First-principles data

compound & symmetry & case & theory & result \\
\hline
BaPdSn3 & I4mm & (100) surface & r²SCAN & E_vac − EF 3.70 eV \\
chalcopyrite magnesium silicon phosphide & - & (110)-oriented surface & r²SCAN & valence band maximum below the vacuum level 5.65 eV \\